Computed values

[PBEsol] RhCoLa2O6 (11-20) in R-3, rhombohedral, slab thickness = 8.4 Å: net spin moment = 0.27 μ_B/atom
[HSE06] In2RhMg6 in P31m, trigonal, gallium-on-indium substitution, 1 of 12 replaced: substitutional energy = 0.01 eV
[TASK] IrRh4Al5 in P4/mmm: electronic density of states near the Fermi level (within about 0.2 eV) = 0.211 states/eV per atom
[MS0] Nb2Ru3Al in P4/mmm, (110) surface, 4.4 Å film (remark: doubtful: it includes the strain energy of another functional's geometry): surface energy = 2.35 J m⁻²
[r2SCAN] NiMg2O3 (11-20) in P-3m1, trigonal, slab thickness = 6.0 Å: IP = 4.29 eV
[HSE06] Ag3SbS2Se2 in C2, As substituting for S, 1 in 8 (remark: doubtful: it includes the strain energy of another functional's geometry): substitutional energy = 1.40 eV
[r2SCAN+SOC] Ca2Pd3Sb in P63/mmc, (10-10) surface, 4.8 Å film (remark: doubtful: it includes the strain energy of another functional's geometry): surface energy = 1.06 J m⁻²
[MACE-MPA-0 (machine-learned potential)] Ni6VNb in Pmm2, orthorhombic: cell volume per atom = 11.9 A^3/atom
[LDA] CaBi2O4 in C2/m, (001) surface, 18.3 Å film: conduction band minimum below the vacuum level = 3.96 eV
[HSE06] ordered CdSe0.4Te0.6 (100) in Imm2, orthorhombic, slab thickness = 4.5 Å: IP = 6.03 eV
[PBEsol] Ni3GeSe4 in I-42m, tetragonal: cell volume per atom = 19.4 A^3/atom
[PET-MAD-S 1.6 (machine-learned potential)] IrRhSrGe2 in I-4m2, tetragonal, neutral germanium antisite on the rhodium site, 25-atom host supercell, chemical potentials taken from the elemental phases: E_f = 2.50 eV
[HSE06] Sn2SrTe3 (010) in Immm, orthorhombic, slab thickness = 9.6 Å: surface energy = 0.25 J m⁻²
[PBEsol+D3] Sn2SrCs2Se4 in C2/m, monoclinic: directionally averaged hole effective mass (harmonic mean) = 0.561 mₑ
[r2SCAN+SOC] ordered Ta0.2Nb0.8 in I4/m, tetragonal, scandium-on-tantalum substitution, 1 of 5 replaced: electronic density of states near the Fermi level (within about 0.4 eV) = 1.339 states/eV per atom
[HSEsol] Fe3W2Si in P63/mmc, hexagonal: electronic density of states near the Fermi level (within about 0.4 eV) = 0.209 states/eV per atom, spin polarisation near the Fermi level = 5.68 %, maximum local spin moment = 2.792 μB